First-principles data

isolated Co adatom on a pseudomorphic Ir monolayer on Rh(111); r2SCAN+rVV10 (remark: not checked against measurements; the program warned about an electronic state; the slab's magnetism may be an artefact; the added element's arrangement is assumed); lowest-barrier direction's hop activation energy: 0.190 eV
one adsorbed Ag atom on a (111)-oriented Au substrate compressed by 3% along both in-plane directions; PBEsol (remark: not checked against measurements); lowest-barrier direction's hop activation energy: 0.061 eV
Si/Ag(110) (single adatom); PBEsol (remark: the same calculation in r2SCAN+rVV10 missed its lab check on barriers); lowest-barrier direction's hop activation energy: 0.315 eV; E_a for hopping along the second-fastest diffusion direction: 1.351 eV; energy barrier for the exchange mechanism with a surface atom: 0.301 eV
Os/Ru(10-10) (single adatom); PBEsol (remark: the same calculation in r2SCAN+rVV10 missed its lab check on barriers; functionals disagree on its spin); lowest-barrier direction's hop activation energy: 0.608 eV; E_a for hopping along the second-fastest diffusion direction: 1.363 eV; energy barrier for the exchange mechanism with a surface atom: 1.730 eV